φ-AgIn2 (I4/mcm), at 1 GPa | HSE | lowest ω_opt(Γ) (< 0 if imaginary) 53.99 cm⁻¹
orthorhombic Mg3V2O8 (Cmce, no. 64), (001) plane strained biaxially by +1%, remaining dimensions unchanged | GGA-PBEsol | lowest ω_opt(Γ) (< 0 if imaginary) 136.6 cm⁻¹ | average electronic part of the relative permittivity 3.775 | n_avg (long-wavelength limit, mean over directions) 1.943
rhombohedral In5Al2P4As3 (R3m, no. 160), +2.4% equibiaxial strain in (0001) | r²SCAN | lowest ω_opt(Γ) (< 0 if imaginary) 31.07 cm⁻¹
monoclinic Ge2Si3 (Cm, no. 8) | r²SCAN | lowest ω_opt(Γ) (< 0 if imaginary) 86.31 cm⁻¹
tetragonal ScTaO4 (I-4m2, no. 119) | DFT-LDA | lowest ω_opt(Γ) (< 0 if imaginary) 118.7 cm⁻¹ | average electronic part of the relative permittivity 4.835 | n_avg (long-wavelength limit, mean over directions) 2.199 | birefringence n∥ − n⊥ relative to the optic axis -0.086
rhombohedral ZrTi2TaN4 (R3m, no. 160) | PET-OMAD-S (machine-learned potential) | lowest ω_opt(Γ) (< 0 if imaginary) 109.5 cm⁻¹
tetragonal Hg4SSeTe2 (I-42m, no. 121), +1.2% uniaxial deformation along [110] | Stillinger-Weber (force field) | lowest ω_opt(Γ) (< 0 if imaginary) 59.24 cm⁻¹
trigonal RaSr2Se3 (P-3m1, no. 164) | vdW-DF2 | lowest ω_opt(Γ) (< 0 if imaginary) 54.47 cm⁻¹